Simulation summary

Crystal  Symmetry  Case  Functional  Remark  Result
LiNbO2  P63/mmc  Ag substituting for Nb, 1 in 8  AM05  doubtful: it includes the strain energy of another functional's geometry  substitution energy E$_{sub}$ 6.4 eV
K2LiAlH6  Fm-3m  neutral Li vacancy, 40-atom cell  r2SCAN  -  avg. 1NN radial relaxation around the defect (+ outward, − inward) 0.088 angstrom; maximum host-atom displacement 0.088 angstrom
RhCu$_2$Zn$_5$  #12  neutral Rh monovacancy (VRh), 32-atom host supercell  r2SCAN  -  avg. 1NN radial relaxation around the defect (+ outward, − inward) -0.010 angstrom; maximum host-atom displacement 0.043 angstrom
YCoSb2  P4/nmm  -  LDA  doubtful: it includes the strain energy of another functional's geometry  E$_{form}$ -0.7 eV/atom
VGeO$_4$  #82  -  r2SCAN  -  unit-cell parameter a 5.124 angstrom; unit-cell edge length c 8.131 angstrom
ordered Mg$_{0.4}$Cd$_{0.6}$Se$_{0.4}$Te$_{0.6}$  #119  -  r2SCAN  -  unit-cell parameter a 4.502 angstrom; unit-cell edge length c 31.57 angstrom
GdCu2  Fd-3m  -  PBEsol  -  calculated energy gap 0.0 eV
CoNiRu2Cu3  Imm2  -  r2SCAN  -  E$_{form}$ 0.2 eV/atom